Simulation summary

Formula	Case	Method	Remark	Minimum possible magnitude of the imaginary frequency at the saddle point [cm⁻¹]
amorphous SiO2 surface with an OH density of 4.1 nm⁻²	reaction O-H* + SiH4 → O-SiH3* + H2 (first ligand exchange), 1.45 nm² surface cell	r2SCAN+rVV10	one patch of a glass that a learned potential made	1025